{"formula": "bare Cu(111) versus hydroxylated hexagonal La2O3(0001), with 10.0 OH per nm²", "case": "initial uptake of (cyclopentadienyl)tris(dimethylamido)hafnium with no inhibitor, precursor at 10 Pa", "xc": "transition-state theory on rev-vdW-DF2//r2SCAN+rVV10 (no better than guessing on published processes)", "remark": "this method missed its lab check on sticking probabilities; first steps on ideal surfaces, not a film's selectivity; the slab has a lower form; this approach missed its lab check on selectivity; uptake on Cu(111) may be too high", "log10[uptake rate on Cu(111) / uptake rate on La2O3] at 150 °C": -0.9, "log10[uptake rate on Cu(111) / uptake rate on La2O3] at 250 °C": -0.2, "log10[uptake rate on Cu(111) / uptake rate on La2O3] at 350 °C": 0.3}